According to r2SCAN+rVV10, SrAgBiS3 (strontium silver bismuth sulfide) (space group P21/m, No. 11) has a single-crystal elastic constant C11 of 64.4 GPa, a single-crystal elastic constant C12 of 36.0 GPa, a single-crystal elastic constant C13 of 36.9 GPa, a single-crystal elastic constant C22 of 109 GPa, a single-crystal elastic constant C23 of 34.4 GPa and a single-crystal elastic constant C33 of 99.9 GPa.